## Ir single adatom on one-layer MoS₂, 3% biaxial stretch
r2SCAN+rVV10 results
adatom–Mo bond length (shortest) at the most stable site: 2.23 Å
had at the global-minimum site (zero at the clean surface's outermost atom): -0.03 Å
Bader charge at the lowest-energy site: -0.08 e
adatom spin moment magnitude (Hirshfeld) at the preferred adsorption site: 0.26 Bohr magnetons

## magnesium adatom on molybdenum (211)
r2SCAN+rVV10 results
remark: the slab's magnetism may be an artefact
adatom–Mo bond length (shortest) at the most stable site: 2.81 Å
had at the global-minimum site (zero at the clean surface's outermost atom): 1.55 Å
Bader charge at the lowest-energy site: 1.17 e
adatom spin moment magnitude (Hirshfeld) at the preferred adsorption site: 0.02 Bohr magnetons